r2SCAN+rVV10 predicts that the reaction Ti(NMe2)4 → C8H23N4Ti* + H* (by C-H scission; Ti(NMe2)4 = tetrakis(dimethylamido)titanium) at a full inhibitor layer of (dimethylamino)trimethylsilane (bound by SiMe3(NMe2) → SiC5H14N* + ½ H2; 1.9 per nm²), less one molecule per cell, on bare Ru(0001) (1.57 nm² cell) (remark: an unconfirmed saddle; the inhibitors move aside, over an unknown barrier) has a TS bond length of the reacting C–H pair of 1.51 angstrom, a TS bond length of the reacting H–Ru pair of 1.68 angstrom and a TS bond length of the reacting C–Ru pair of 2.29 angstrom.

r2SCAN meta-GGA predicts that the 11 O atoms (those within 4 Å of the defect) at interstitial H (charge -1; as H on metal; nearest metals In at 1.8 Å, Zn at 2.3 Å, Zn at 2.7 Å, Zn at 2.9 Å and Zn at 3.0 Å) in amorphous In-Zn oxide (In:Zn = 1:1) (remark: not checked against measurements; a learned potential made the glass; usually not the lowest form at this charge; includes a lasting rearrangement of the glass; without the cell's charged background, about 0.2 eV higher per unit of positive charge) has an initial-state contribution to the mean oxygen 1s binding-energy shift from the same atoms in the absence of the defect of -0.02 eV.

DD-PBE0 on HSE06 geometries gives N on Si's site next to Zn on Si's site in diamond cubic Si [Fd-3m] (charge 0, spin 1/2, about Cs symmetry, nucleus: Si with 3 Si at 2.33 to 2.36 Å and 1 Zn at 2.39 Å, 3.87 Å from the atom with the most spin) (remark: rough, as it's sensitive to the k-mesh; the isotropic part lacks core polarization) an isotropic part of the ²⁹Si hyperfine tensor of 9.58 MHz and a ²⁹Si dipolar hyperfine coupling T (A∥ = a_iso + 2T) of -1.36 MHz.

HSE06//r2SCAN+rVV10 gives the reaction OH(surface) + HF(g) → F(surface) + H2O(g) on hydroxylated α-Al2O3(0001) (15.3 nm⁻² bridging OH) with 5.1 nm⁻² of the OH exchanged for F (1.37 nm^2 surface supercell) (remark: not checked against measurements) a cumulative average reaction energy up to this coverage, starting from zero of -0.72 eV and a mean energy of reaction for raising the coverage from 0.7 per nm² to this value of -0.71 eV.